Simulation summary

Formula; Case; Theory; Remark; s-orbital spin population in the atom's PAW sphere [electrons]; p-electron spin moment of the atom within its PAW sphere [electrons]; net spin of d character in the atom's projector augmented-wave sphere [electrons]
underdense amorphous InGaZnO4 of density 4.75 g/cm³; "In atom (neighbours O at 2.06, 2.07, 2.12, 2.20 and 2.21 Å; nearest metal Ga at 2.92 Å; 2.49 Å from the defect) at an O vacancy holding two H (charge +1; as two H on metals; the missing O was bonded to 2 In and 1 Ga; nearest metals Ga at 1.7 Å, In at 2.0 Å, In at 2.4 Å, Ga at 3.3 Å and Zn at 3.9 Å)"; HSE06 on r2SCAN geometries; "a learned potential made the glass; the structure isn't a minimum in HSE06; this form is never the stable one in HSE06"; -0.004; -0.002; 0.004